orthorhombic TlAgTe in No. 62, (001) face, Tl-terminated, with Te beneath
functional: r2SCAN+rVV10
surface energy per unit area: 0.45 J m-2

orthorhombic Y$_4$CN in No. 74, (101) face, terminated by half a plane of N, with 3 Y beneath
functional: r2SCAN meta-GGA
surface energy per unit area: 1.23 J m-2

monoclinic InGa$_2$As$_3$ in No. 9, C$_{\mathrm{As}}$ center, 4a site at (0.36, 0.41, 0.11)
functional: HSE06 hybrid DFT
charge-state transition level (-/0) referenced to the VBM: 0.02 eV
charge-state transition level (-/0) under the CBM: 0.99 eV

KNaSmTaO5 in P4/nmm, N on O's site, site 2c at 0.25 0.25 0.96, in the growth that favours it most
functional: r2SCAN with HSE06 band edges
charge-state +3 formation energy (E$_F$ at the VB maximum): -0.23 eV
charge-state +2 formation energy (E$_F$ at the VB maximum): -0.81 eV
charge-state 0 formation energy (E$_F$ at the VB maximum): 2.23 eV
charge-state -1 formation energy (E$_F$ at the VB maximum): 4.10 eV

tetragonal La$_{16}$Ni$_8$O$_{33}$ in No. 82, (103) face, terminated by 4 O (out of 9 O), with O beneath
functional: r2SCAN meta-GGA
work function: 4.28 eV

monoclinic Ba$_3$Se$_4$I$_2$ in No. 15, (001) face, terminated by half a plane of Se, with I beneath, from the bulk band edges
functional: r2SCAN+rVV10
ionization potential (IP): 5.73 eV

orthorhombic MgCd$_2$O$_3$ in No. 36, (110) face, O-terminated, with Cd beneath, from the bulk band edges
functional: r2SCAN meta-GGA
ionization potential (IP): 6.18 eV

AgBi3O2(PO4)2 in P1, Ag vacancy, in equilibrium with the phases into which the crystal would decompose
functional: r2SCAN with HSE06 band edges
remark: further charges may be stable
charge-state 0 formation energy (E$_F$ at the VB maximum): 0.76 eV
charge-state -1 formation energy (E$_F$ at the VB maximum): 1.93 eV

orthorhombic TbIrGe$_2$ in No. 71, (001) face, terminated by half a plane of Tb, with 2 Ge beneath
functional: r2SCAN meta-GGA
outward shift δz of outer Tb atoms with respect to mid-slab: -0.42 Å

monoclinic hafnium oxide, Ca$_{\mathrm{Hf}}$–N$_{\mathrm{O}}$ complex
functional: PBE0
remark: the host may rearrange around Ca_Hf(0); the host may rearrange around N_O(+3)
association energy ((Ca$_{\mathrm{Hf}}$-N$_{\mathrm{O}}$)$^{3+}$ formed from Ca$_{\mathrm{Hf}}^{0}$ + N$_{\mathrm{O}}^{3+}$, positive means attraction): 2.47 eV

monoclinic lanthanum vanadate, La$_{\mathrm{i}}$ center
functional: r2SCAN with HSE06 band edges
charge-state transition level (2+/3+) referenced to the VBM: 3.38 eV
charge-state transition level (2+/3+) under the CBM: 1.77 eV
charge-state transition level (+/2+) referenced to the VBM: 3.47 eV
charge-state transition level (+/2+) under the CBM: 1.68 eV
charge-state transition level (0/+) referenced to the VBM: 3.79 eV
charge-state transition level (0/+) under the CBM: 1.36 eV

MgTi$_{0.125}$Ge$_{0.875}$O$_3$ in No. 148, chemically disordered alloy
functional: r2SCAN meta-GGA
formation energy: -2.45 eV per atom